Relaxed structures from a DFT study of interstitial B at the C core of the Frank partial of vacancy type in SiC (P63mc)

They can include metastable forms and reference structures, such as a clean host or a free molecule. Learned potentials proposed many of the starting structures, and made any amorphous part.

The defect in the dipole's cell (BC360Si360, charge +1), relaxed in r2SCAN:
721
Lattice="15.9459 -19.0004 0.0069 16.0182 19.0004 0.1043 0 0 12.3107" pbc="T T T"
C 15.93 -9.075 0.033
C 14.19 -6.485 0.045
C 21.247 -9.003 0.053
Si 19.468 -8.44 0.05
C 19.476 -6.553 0.07
Si 15.979 -5.931 0.064
Si 21.231 -5.871 0.074
C 16.03 -4.06 0.094
C 21.251 -4.005 0.092
C 10.696 -3.696 0.051
Si 17.796 -3.44 0.103
Si 12.545 -3.331 0.087
C 17.883 -1.567 0.139
Si 16.146 -0.935 0.142
Si 21.366 -0.916 0.147
C 8.99 2.867 0.102
C 14.311 3.412 0.142
C 19.503 3.421 0.149
Si 10.745 3.751 0.13
Si 21.256 3.991 0.145
Si 16.048 4.057 0.14
C 10.691 5.607 0.102
Si 7.116 5.747 0.062
C 16.018 5.929 0.117
C 21.281 5.852 0.109
Si 12.464 6.376 0.108
Si 17.777 6.567 0.114
C 7.124 7.651 0.061
C 12.466 8.252 0.092
C 17.767 8.458 0.097
Si 10.658 8.68 0.081
Si 15.99 9.073 0.093
C 10.657 10.56 0.065
C 12.692 -1.506 0.157
Si 10.979 -0.869 0.194
C 11.037 0.92 0.246
C 16.144 0.93 0.173
Si 19.556 1.55 0.212
Si 14.411 1.553 0.177
C 21.289 0.914 0.3
Si 9.213 1.023 0.332
Si 6.339 0.249 1.26
C 7.988 -3.308 1.421
C 4.471 -0.357 1.404
C 25.252 0.461 1.351
C 16.77 -16.755 1.499
C 18.613 -14.204 1.538
C 13.23 -14.036 1.513
Si 15.027 -13.487 1.527
C 9.73 -11.091 1.525
Si 13.283 -10.819 1.543
C 7.941 -8.38 1.511
Si 11.51 -8.139 1.542
C 6.155 -5.672 1.495
Si 7.961 -5.219 1.476
C 2.608 -2.905 1.471
Si 4.435 -2.307 1.457
Si 24.228 -1.106 1.541
Si 0.753 0.321 1.471
Si 27.172 0.532 1.491
C 6.346 2.287 1.491
Si 2.65 2.879 1.503
Si 20.401 -13.52 1.557
C 15.039 -11.57 1.55
C 20.398 -11.594 1.577
Si 18.603 -11 1.568
C 18.593 -9.102 1.584
C 13.261 -8.926 1.557
C 23.919 -8.75 1.6
Si 16.825 -8.459 1.578
Si 22.112 -8.311 1.597
C 16.839 -6.57 1.6
C 22.111 -6.443 1.61
C 11.513 -6.256 1.555
Si 18.606 -5.941 1.611
Si 13.336 -5.828 1.586
Si 23.857 -5.715 1.601
C 18.646 -4.068 1.636
C 13.396 -3.979 1.622
C 23.838 -3.895 1.599
Si 15.185 -3.418 1.637
Si 20.397 -3.408 1.638
Si 9.815 -3.003 1.599
Si 25.489 -2.982 1.596
C 29.092 -2.938 1.578
C 30.866 -0.309 1.567
C 27.36 2.522 1.574
Si 29.18 3.029 1.592
Si 8.046 3.313 1.618
Si 23.88 3.803 1.581
C 8.03 5.219 1.61
C 23.935 5.651 1.595
C 13.38 5.843 1.65
Si 25.755 6.009 1.609
Si 9.78 6.101 1.633
Si 20.42 6.508 1.646
C 9.794 7.981 1.621
Si 7.979 8.374 1.601
C 15.123 8.421 1.634
C 20.418 8.39 1.629
Si 23.994 8.728 1.616
Si 13.328 8.94 1.627
Si 18.654 9.073 1.63
C 13.313 10.838 1.61
C 18.635 10.973 1.617
Si 11.504 11.295 1.603
Si 22.197 11.414 1.614
Si 16.849 11.628 1.611
C 11.485 13.209 1.593
C 16.827 13.552 1.595
Si 13.202 14.083 1.589
Si 18.622 14.167 1.594
Si 14.947 16.751 1.575
C 15.291 -1.554 1.676
C 20.5 -1.548 1.678
Si 13.567 -0.912 1.69
Si 18.745 -0.94 1.682
C 13.587 0.93 1.717
C 18.716 0.925 1.737
Si 16.985 1.562 1.708
C 11.696 3.326 1.672
C 16.913 3.438 1.679
C 22.097 3.36 1.689
Si 13.428 3.994 1.672
Si 18.655 4.055 1.683
C 18.649 5.93 1.656
Si 15.133 6.536 1.651
C 9.958 -1.173 1.769
Si 11.847 1.512 1.751
Si 22.174 1.515 1.88
C 8.772 -0.064 2.004
C 7.29 -0.552 2.619
Si 24.475 1.278 2.836
Si 7.176 -2.499 2.917
C 14.033 -16.692 3.024
Si 15.864 -16.097 3.039
Si 8.844 -7.841 3.049
C 8.826 -5.937 3.031
Si 5.303 -4.946 3.026
C 5.337 -2.998 3
C 1.707 -0.327 2.995
Si 3.56 0.306 2.974
C 3.588 2.234 3.033
Si 5.409 2.912 3.042
C 15.91 -14.174 3.064
Si 17.709 -13.56 3.08
Si 12.379 -13.293 3.055
C 17.715 -11.642 3.103
C 12.381 -11.379 3.077
Si 15.939 -10.97 3.095
Si 21.26 -10.889 3.124
Si 10.636 -10.562 3.067
C 15.931 -9.075 3.111
C 21.246 -9.002 3.132
C 10.596 -8.668 3.076
Si 14.174 -8.364 3.103
Si 19.468 -8.439 3.128
Si 24.792 -8.043 3.141
C 19.475 -6.552 3.148
C 14.19 -6.486 3.124
C 24.791 -6.174 3.14
Si 15.979 -5.931 3.141
Si 10.658 -5.562 3.095
Si 26.51 -5.273 3.137
C 10.709 -3.697 3.134
Si 22.987 -3.32 3.136
C 26.483 -3.344 3.132
Si 28.14 -2.337 3.11
C 23.157 -1.424 3.11
C 28.044 -0.27 3.053
Si 29.936 0.355 3.095
C 24.698 3.096 3.099
Si 26.541 3.328 3.121
C 5.385 4.868 3.087
C 26.6 5.252 3.145
Si 7.118 5.753 3.135
Si 23.077 6.333 3.145
C 7.124 7.655 3.137
C 10.657 10.561 3.142
Si 14.167 11.55 3.145
C 14.136 13.491 3.129
C 19.519 13.507 3.136
Si 15.914 14.184 3.13
C 15.887 16.115 3.115
Si 17.708 16.748 3.111
Si 21.23 -5.87 3.152
C 16.032 -4.061 3.171
C 21.25 -4.004 3.17
Si 17.798 -3.441 3.18
Si 12.555 -3.332 3.166
C 17.89 -1.569 3.214
C 12.72 -1.508 3.232
Si 16.156 -0.937 3.215
Si 21.364 -0.916 3.225
C 16.161 0.928 3.239
Si 14.436 1.554 3.235
C 9.011 2.874 3.173
C 14.318 3.414 3.21
C 19.501 3.42 3.227
Si 10.759 3.757 3.2
Si 21.255 3.991 3.223
Si 16.053 4.058 3.213
C 10.697 5.611 3.177
C 16.021 5.931 3.192
C 21.281 5.852 3.186
Si 12.468 6.379 3.184
Si 17.779 6.57 3.19
C 23.077 8.21 3.154
C 12.468 8.255 3.169
C 17.769 8.462 3.171
Si 10.659 8.683 3.157
Si 21.321 8.956 3.163
Si 15.992 9.076 3.168
C 21.299 10.849 3.155
C 15.968 10.979 3.152
Si 19.532 11.583 3.151
Si 11.019 -0.86 3.264
C 11.081 0.93 3.314
Si 19.552 1.549 3.29
C 21.285 0.914 3.378
Si 9.263 1.037 3.415
Si 6.387 0.262 4.354
C 25.253 0.461 4.428
C 7.998 -3.296 4.505
C 2.614 -2.904 4.549
Si 4.443 -2.307 4.528
C 4.506 -0.359 4.496
Si 0.76 0.319 4.53
C 16.78 -16.758 4.574
C 18.62 -14.211 4.617
C 13.229 -14.035 4.59
Si 15.027 -13.487 4.604
Si 20.41 -13.529 4.638
C 15.038 -11.57 4.628
C 9.73 -11.091 4.603
Si 18.605 -11.002 4.647
Si 13.282 -10.818 4.621
C 13.26 -8.925 4.636
C 7.942 -8.377 4.589
Si 11.509 -8.137 4.622
C 11.512 -6.252 4.638
C 6.161 -5.667 4.571
Si 7.967 -5.211 4.555
Si 24.227 -1.105 4.618
C 30.872 -0.309 4.634
Si 27.173 0.532 4.567
C 6.378 2.289 4.566
Si 2.668 2.871 4.577
Si 14.947 16.75 4.646
C 20.401 -11.599 4.657
C 18.594 -9.102 4.662
C 23.919 -8.749 4.678
Si 16.826 -8.459 4.657
Si 22.112 -8.31 4.675
C 16.84 -6.57 4.679
C 22.111 -6.442 4.688
Si 18.606 -5.94 4.689
Si 13.337 -5.828 4.665
Si 23.857 -5.715 4.679
C 18.646 -4.068 4.715
C 13.399 -3.98 4.703
C 23.838 -3.895 4.676
Si 15.19 -3.419 4.716
Si 20.396 -3.408 4.717
Si 9.83 -2.989 4.673
Si 25.489 -2.981 4.673
C 29.093 -2.937 4.652
C 27.36 2.522 4.651
Si 29.179 3.029 4.668
Si 8.072 3.338 4.683
C 11.722 3.341 4.738
Si 23.879 3.803 4.659
Si 13.446 4.003 4.745
C 8.034 5.233 4.682
C 23.935 5.651 4.672
C 13.389 5.85 4.726
C 18.648 5.93 4.732
Si 25.754 6.009 4.687
Si 9.788 6.109 4.708
Si 15.139 6.539 4.726
Si 20.42 6.508 4.722
C 9.796 7.986 4.698
Si 7.98 8.376 4.678
C 15.125 8.422 4.708
C 20.418 8.391 4.705
Si 23.994 8.729 4.694
Si 13.331 8.942 4.703
Si 18.654 9.073 4.706
C 13.313 10.84 4.685
C 18.635 10.973 4.691
Si 11.504 11.296 4.679
Si 22.199 11.417 4.69
Si 16.85 11.627 4.688
C 11.485 13.21 4.669
C 16.829 13.552 4.672
Si 13.202 14.083 4.663
Si 18.625 14.167 4.67
C 15.31 -1.558 4.752
C 20.499 -1.548 4.757
C 10.015 -1.159 4.829
Si 13.595 -0.912 4.762
Si 18.742 -0.94 4.762
C 13.647 0.929 4.773
C 18.711 0.925 4.818
Si 11.936 1.532 4.787
Si 16.978 1.56 4.789
C 16.908 3.437 4.759
C 22.096 3.36 4.767
Si 18.652 4.054 4.761
Si 22.172 1.514 4.957
C 8.866 -0.037 5.06
C 7.422 -0.514 5.692
Si 24.475 1.277 5.913
Si 7.19 -2.491 6.003
Si 3.512 0.298 6.019
C 14.032 -16.693 6.098
Si 15.863 -16.099 6.111
C 15.91 -14.176 6.14
Si 12.379 -13.293 6.132
Si 10.635 -10.562 6.145
Si 8.843 -7.838 6.128
C 8.824 -5.929 6.113
Si 5.305 -4.963 6.104
C 5.33 -2.994 6.083
C 1.682 -0.336 6.061
C 28.045 -0.271 6.128
C 3.608 2.214 6.122
Si 5.454 2.878 6.127
Si 17.71 -13.562 6.155
C 17.714 -11.644 6.179
C 12.381 -11.379 6.155
Si 15.939 -10.97 6.172
Si 21.261 -10.889 6.202
C 15.931 -9.075 6.189
C 21.247 -9.002 6.209
C 10.595 -8.667 6.154
Si 14.174 -8.363 6.181
Si 19.468 -8.439 6.206
Si 24.793 -8.043 6.218
C 19.476 -6.552 6.226
C 14.191 -6.485 6.203
C 24.792 -6.174 6.217
Si 15.98 -5.931 6.221
Si 21.23 -5.87 6.229
Si 10.656 -5.55 6.177
Si 26.51 -5.273 6.214
C 21.25 -4.004 6.248
C 10.701 -3.679 6.22
Si 12.558 -3.33 6.246
Si 22.987 -3.32 6.214
C 26.483 -3.344 6.209
Si 28.141 -2.338 6.186
C 23.157 -1.423 6.188
Si 29.937 0.354 6.166
C 9.065 2.942 6.231
C 24.698 3.095 6.177
Si 26.54 3.328 6.198
C 5.396 4.85 6.169
C 26.6 5.251 6.222
Si 7.124 5.754 6.213
Si 23.077 6.332 6.222
C 7.125 7.655 6.215
C 23.077 8.209 6.23
C 12.473 8.26 6.246
C 17.768 8.458 6.246
Si 10.662 8.685 6.235
Si 21.32 8.954 6.239
Si 15.99 9.072 6.244
C 10.658 10.563 6.219
C 21.299 10.846 6.23
C 15.964 10.973 6.226
Si 14.165 11.546 6.221
Si 19.53 11.574 6.228
C 14.13 13.487 6.205
C 19.515 13.5 6.215
Si 15.905 14.175 6.204
C 15.874 16.107 6.188
Si 17.685 16.733 6.178
C 16.032 -4.061 6.252
Si 17.798 -3.441 6.26
C 17.888 -1.568 6.297
C 12.754 -1.513 6.306
Si 16.152 -0.937 6.301
Si 21.363 -0.916 6.303
Si 11.071 -0.848 6.318
C 11.238 0.939 6.335
C 16.151 0.928 6.331
Si 14.422 1.552 6.331
C 14.31 3.412 6.296
C 19.5 3.42 6.305
Si 10.798 3.788 6.271
Si 21.254 3.99 6.3
Si 16.048 4.056 6.295
C 10.715 5.63 6.253
C 16.019 5.929 6.271
C 21.28 5.852 6.263
Si 12.479 6.388 6.261
Si 17.777 6.567 6.267
Si 9.491 1.171 6.37
Si 19.549 1.549 6.369
C 21.283 0.914 6.456
Si 7.258 0.38 7.446
C 25.254 0.46 7.505
C 16.772 -16.762 7.647
Si 7.958 -5.215 7.639
C 7.969 -3.28 7.602
C 2.54 -2.966 7.627
Si 4.345 -2.488 7.618
C 4.183 -0.467 7.612
Si 0.739 0.318 7.607
Si 27.174 0.532 7.643
C 6.492 2.297 7.646
Si 2.655 2.868 7.649
C 18.617 -14.213 7.689
C 13.229 -14.037 7.667
Si 15.026 -13.488 7.681
Si 20.409 -13.532 7.708
C 15.038 -11.57 7.705
C 20.4 -11.601 7.732
C 9.73 -11.093 7.68
Si 18.605 -11.003 7.723
Si 13.282 -10.818 7.698
C 18.594 -9.103 7.739
C 13.26 -8.925 7.713
Si 16.826 -8.46 7.734
C 7.941 -8.38 7.666
Si 11.509 -8.136 7.698
C 11.512 -6.25 7.713
Si 13.336 -5.827 7.744
C 6.152 -5.68 7.653
Si 25.489 -2.982 7.75
Si 9.798 -2.945 7.746
C 29.089 -2.94 7.73
Si 24.227 -1.106 7.696
C 30.862 -0.314 7.711
C 27.36 2.522 7.728
Si 29.179 3.027 7.744
Si 23.879 3.803 7.736
C 23.934 5.65 7.749
C 11.484 13.208 7.747
C 16.803 13.527 7.749
Si 13.199 14.08 7.742
Si 14.941 16.745 7.724
C 23.92 -8.751 7.756
Si 22.113 -8.31 7.752
C 16.84 -6.571 7.757
C 22.112 -6.443 7.765
Si 18.607 -5.941 7.768
Si 23.858 -5.715 7.757
C 18.646 -4.068 7.793
C 13.397 -3.978 7.785
C 23.838 -3.895 7.754
Si 15.187 -3.418 7.796
Si 20.397 -3.408 7.795
C 15.299 -1.555 7.841
C 20.498 -1.547 7.836
Si 18.742 -0.94 7.842
C 11.701 3.332 7.838
Si 8.116 3.368 7.769
C 16.907 3.437 7.839
C 22.096 3.36 7.844
Si 13.434 3.995 7.834
Si 18.651 4.053 7.839
C 8.052 5.247 7.76
C 13.384 5.845 7.807
C 18.647 5.929 7.811
Si 25.754 6.008 7.764
Si 9.798 6.114 7.788
Si 15.136 6.536 7.807
Si 20.419 6.506 7.8
C 9.8 7.989 7.776
Si 7.981 8.374 7.757
C 15.125 8.42 7.788
C 20.417 8.388 7.781
Si 23.994 8.727 7.771
Si 13.331 8.941 7.783
Si 18.652 9.066 7.782
C 13.313 10.838 7.764
C 18.628 10.962 7.765
Si 11.503 11.295 7.758
Si 22.197 11.407 7.768
Si 16.839 11.611 7.765
Si 18.589 14.115 7.75
C 9.993 -1.089 7.851
Si 13.58 -0.911 7.856
C 9.016 0.212 7.903
C 13.613 0.93 7.89
C 18.71 0.925 7.898
Si 11.885 1.519 7.921
Si 16.976 1.561 7.873
Si 22.172 1.514 8.034
B 5.465 -0.527 8.203
C 6.651 -0.684 8.962
Si 24.476 1.277 8.991
Si 7.074 -2.61 9.123
C 14.03 -16.695 9.176
Si 15.86 -16.1 9.19
C 15.909 -14.177 9.216
Si 17.708 -13.561 9.229
Si 12.379 -13.294 9.209
C 12.381 -11.38 9.232
Si 15.938 -10.971 9.249
Si 10.635 -10.563 9.222
C 10.595 -8.668 9.23
Si 8.843 -7.844 9.205
C 8.822 -5.938 9.188
Si 10.651 -5.548 9.244
Si 5.262 -5.022 9.196
C 5.252 -3.114 9.176
C 1.609 -0.347 9.17
C 28.043 -0.272 9.207
Si 3.381 0.299 9.219
Si 29.932 0.353 9.248
C 3.575 2.211 9.178
Si 5.433 2.883 9.187
C 5.389 4.848 9.234
C 17.714 -11.644 9.255
Si 21.262 -10.89 9.277
C 15.931 -9.076 9.267
C 21.247 -9.003 9.286
Si 14.174 -8.363 9.258
Si 19.469 -8.44 9.283
Si 24.792 -8.044 9.296
C 19.477 -6.552 9.303
C 14.191 -6.485 9.28
C 24.792 -6.175 9.295
Si 15.98 -5.931 9.298
Si 21.231 -5.87 9.307
Si 26.51 -5.274 9.293
C 16.031 -4.061 9.33
C 21.251 -4.004 9.326
C 10.69 -3.67 9.278
Si 17.797 -3.44 9.338
Si 12.545 -3.325 9.321
Si 22.988 -3.32 9.292
C 26.483 -3.345 9.287
Si 28.139 -2.34 9.265
C 23.158 -1.424 9.266
C 9.015 2.91 9.343
C 24.698 3.095 9.254
Si 26.541 3.327 9.276
C 26.6 5.251 9.3
C 10.702 5.615 9.337
Si 7.124 5.747 9.292
C 21.28 5.851 9.341
Si 23.077 6.331 9.3
Si 12.47 6.38 9.342
Si 17.777 6.567 9.347
C 7.125 7.651 9.294
C 23.077 8.207 9.308
C 12.47 8.255 9.325
C 17.768 8.458 9.327
Si 10.661 8.683 9.315
Si 21.319 8.95 9.318
Si 15.99 9.07 9.326
C 10.658 10.561 9.299
C 21.294 10.841 9.309
C 15.963 10.97 9.309
Si 14.163 11.544 9.302
Si 19.515 11.555 9.308
C 14.125 13.483 9.286
C 19.482 13.462 9.293
Si 15.898 14.167 9.287
C 15.86 16.098 9.271
Si 17.663 16.719 9.279
C 17.885 -1.568 9.376
C 12.697 -1.501 9.389
Si 10.989 -0.852 9.425
Si 16.149 -0.935 9.382
Si 21.364 -0.916 9.381
C 16.148 0.929 9.414
Si 19.551 1.55 9.447
Si 14.417 1.553 9.422
C 14.31 3.412 9.379
C 19.501 3.42 9.383
Si 10.762 3.763 9.371
Si 21.255 3.99 9.378
Si 16.047 4.056 9.375
C 16.018 5.929 9.35
C 11.07 0.932 9.488
C 21.285 0.914 9.533
Si 9.249 1.074 9.524
Si 6.16 0.249 10.589
C 25.255 0.46 10.583
C 16.766 -16.76 10.727
C 13.23 -14.037 10.745
C 7.941 -8.384 10.743
C 6.147 -5.694 10.733
Si 7.952 -5.237 10.714
C 7.964 -3.323 10.665
C 2.573 -2.926 10.71
Si 4.383 -2.346 10.71
C 4.349 -0.371 10.697
Si 0.716 0.317 10.715
Si 27.174 0.531 10.723
C 6.322 2.264 10.734
Si 2.649 2.877 10.733
C 18.614 -14.208 10.765
Si 15.027 -13.488 10.758
Si 20.405 -13.529 10.783
C 15.038 -11.57 10.783
C 20.4 -11.599 10.807
C 9.73 -11.093 10.757
Si 18.604 -11.002 10.799
Si 13.282 -10.818 10.775
C 18.594 -9.103 10.816
C 13.259 -8.925 10.79
C 23.919 -8.752 10.834
Si 16.826 -8.46 10.812
Si 22.113 -8.311 10.83
Si 11.508 -8.136 10.773
C 16.841 -6.571 10.834
C 22.112 -6.443 10.843
C 11.509 -6.248 10.784
Si 18.607 -5.941 10.845
Si 13.335 -5.826 10.819
Si 23.858 -5.715 10.834
C 23.839 -3.895 10.831
Si 9.799 -2.999 10.824
Si 25.49 -2.982 10.828
C 29.086 -2.941 10.811
Si 24.228 -1.106 10.773
C 30.848 -0.314 10.801
C 27.36 2.522 10.806
Si 29.179 3.027 10.823
Si 23.88 3.803 10.814
C 8.025 5.218 10.845
C 23.935 5.65 10.827
Si 25.755 6.007 10.842
Si 7.979 8.372 10.836
Si 23.994 8.725 10.849
C 13.312 10.837 10.844
Si 11.503 11.294 10.837
Si 16.843 11.619 10.846
C 11.483 13.208 10.826
C 16.813 13.54 10.83
Si 13.198 14.08 10.822
Si 18.604 14.145 10.829
Si 14.936 16.744 10.81
C 18.647 -4.068 10.87
C 13.392 -3.976 10.856
Si 15.183 -3.417 10.871
Si 20.397 -3.408 10.872
C 15.284 -1.553 10.914
C 20.499 -1.548 10.913
Si 13.558 -0.911 10.931
Si 18.743 -0.939 10.919
Si 8.047 3.312 10.857
C 11.696 3.327 10.919
C 16.909 3.438 10.916
C 22.097 3.36 10.921
Si 13.427 3.993 10.913
Si 18.653 4.054 10.917
C 13.38 5.843 10.886
C 18.647 5.93 10.889
Si 9.781 6.1 10.868
Si 15.133 6.535 10.886
Si 20.42 6.506 10.879
C 9.795 7.981 10.854
C 15.123 8.419 10.868
C 20.417 8.388 10.861
Si 13.329 8.939 10.862
Si 18.652 9.066 10.865
C 18.628 10.961 10.853
Si 22.193 11.4 10.851
C 9.932 -1.168 10.986
C 13.584 0.93 10.963
C 18.712 0.926 10.976
Si 11.845 1.512 11.007
Si 16.979 1.562 10.95
Si 22.175 1.515 11.111
C 8.735 -0.058 11.185
C 7.252 -0.555 11.834
Si 24.477 1.277 12.068
C 5.319 -3.01 12.235
Si 7.154 -2.508 12.16
C 1.657 -0.333 12.242
Si 3.482 0.3 12.243
C 14.03 -16.693 12.256
Si 15.86 -16.097 12.272
C 15.909 -14.174 12.295
Si 17.708 -13.559 12.31
Si 12.38 -13.294 12.287
C 17.714 -11.642 12.333
C 12.382 -11.38 12.31
Si 15.938 -10.97 12.326
Si 10.636 -10.563 12.299
C 10.596 -8.668 12.307
Si 14.173 -8.363 12.335
Si 8.842 -7.846 12.283
C 8.823 -5.944 12.264
Si 10.653 -5.562 12.326
Si 5.294 -4.96 12.264
Si 28.139 -2.339 12.345
C 23.159 -1.424 12.343
C 28.041 -0.272 12.289
Si 29.929 0.353 12.334
C 3.563 2.232 12.269
Si 5.385 2.912 12.282
C 24.698 3.095 12.332
C 5.378 4.866 12.319
Si 21.261 -10.89 12.355
Si 24.792 -8.044 12.374
C 24.791 -6.174 12.373
Si 26.51 -5.274 12.371
Si 22.988 -3.32 12.369
C 26.482 -3.345 12.366
Si 26.541 3.328 12.354
C 26.601 5.251 12.378
Si 23.078 6.332 12.378
C 23.077 8.208 12.387
Si 21.319 8.952 12.398
C 21.296 10.842 12.391
C 15.965 10.975 12.388
Si 14.165 11.547 12.38
Si 19.528 11.576 12.385
C 14.13 13.487 12.364
C 19.511 13.498 12.369
Si 15.906 14.178 12.366
C 15.872 16.108 12.351
Si 17.685 16.74 12.355
